At the vdW-DF-C09 level, Na₂BaSiTe₄ (space group I-42m, no. 121) shows a ΔHf of -0.9 eV/atom.